First-principles data

compound; space group; theory; result
TiMnRhGa; I-4m2, tetragonal; r²SCAN; "AFM ordering temperature (TN) 426 K; mean-field transition temperature TMF 557 K; paramagnetic Curie temperature θp -742 K; spin wave (SW) bandwidth WSW 93 meV"
V3O2F6; P-1; r2SCAN+U; "AFM ordering temperature (TN) 92 K; mean-field transition temperature TMF 266 K; paramagnetic Curie temperature θp 196 K; spin wave (SW) bandwidth WSW 189 meV; maximum magnon velocity v_max 5.5 km/s; smallest spin wave velocity 2.1 km/s"